Calculated properties

K3La2HoTe6 (C2/m) by r2SCAN+rVV10 => Te 5s electron count per atom (filled states) 1.7, occupied Te 5s band centre relative to the VBM -9.78 eV, Te 5p electron count per atom (filled states) 4.8, occupied Te 5p band centre relative to the VBM -1.38 eV